{"formula": "a-InGaZnO4 (cooling rate 3 K/ps)", "case": "O atom (bonded to 3 In at 1.99 to 2.15 Å), non-defective cell, melt-quench realization 8", "xc": "LAK on r2SCAN geometries", "remark": "such values missed their lab check; a learned potential made the glass", "nuclear quadrupole coupling constant C_Q of ¹⁷O [MHz]": 4.36}
{"formula": "SiOCH, modeled as methylated amorphous SiO2 with 2.8 Si-CH3 and 1.4 OH per nm²", "case": "bis(cyclopentadienyl)dihydridomolybdenum adsorbed, 1.45 nm² periodic slab, gas held at 10 Pa", "xc": "transition-state theory on ωB97M-V//r2SCAN+rVV10", "remark": "not checked against measurements; one patch of a glass that a learned potential made; the slab may have a lower form", "log10 θeq of the intact molecule at 250 °C, neglecting reactions": -5.0}